Y3Au4Zn2 (Amm2) was studied in r2SCAN, where its magnetic moment equals 0.00 μB/atom. La6Ir2O (P21/c) was studied in r2SCAN, where its shear modulus equals 19 GPa and its Young's modulus equals 52.1 GPa. Mg2SeS (P-4m2) was studied in AFQMC on the volume (with the RPA's size correction), where its volume by AFQMC equals 24.19 Å³ per atom, its correction by AFQMC to the volume equals -0.1 % and its bulk modulus by AFQMC equals 57 GPa. LaO(O2) (Cmcm) was studied in r2SCAN+rVV10, where its shear modulus equals 44 GPa and its Young's modulus equals 116 GPa. Within r2SCAN, the (010) facet of AlSI (Pca21) is found to have a surface energy of 0.03 J/m2. Within HSE06, spinel MnRh2O4 is found to have a calculated least direct gap of 2.72 eV and a calculated band gap with spin-orbit coupling of 2.70 eV. Sc3Al5O12 (Ia-3d) was studied in G0W0@r2SCAN, where its calculated least direct gap by G0W0 with spin-orbit coupling equals 7.05 eV and its calculated excess of the least direct gap over the band gap by G0W0 with spin-orbit coupling equals 0.04 eV. VTcGa (P4/mmm) (double counting: fixed, bands: pbesol, kelvin: 600) was studied in PBEsol+DMFT at 600 K with a fixed double counting, paramagnetic, where its paramagnet's gap by DMFT equals 0.0 eV, its mass enhancement by DMFT equals 1.54, its electronic heat capacity coefficient γ by DMFT, per formula unit equals 11.5 mJ/(mol K²), its paramagnet's largest lasting local moment along one axis by DMFT equals 1.07 μB and its largest instantaneous local moment along one axis by DMFT equals 2.17 μB. Within r2SCAN, Pd2AuCd8 (Immm) is found to have a volume of 19.4 Å³/atom. Within r2SCAN, ScAl2CON (R-3m) is found to have a bulk modulus of 192 GPa. Mn2Ti3O8 (R-3m) was studied in HSE06, where its volume equals 11.7 Å³/atom. Ti3SnO8 (P2) was studied in r2SCAN+U, where its density equals 5.06 g/cm³ and its energy above competing phases equals 20 meV/atom.